Calculated properties

- Ge(TeO₃)₂ (P2₁/c): r2SCAN meta-GGA lattice contribution to the thermal conductivity at 300 K, maximized over direction (Boltzmann equation, r2SCAN functional) 11.24 W m⁻¹ K⁻¹